r²SCAN+rVV10 predicts that rock salt GaN with Zn on 8.33% of the cation sites and Sn on 8.33% of the cation sites (stress-free, one quasi-random Ga40Zn4Sn4N48 cell) (remark: this method missed its lab check) has an energy relative to the wurtzite phase of 783.0 meV per formula unit.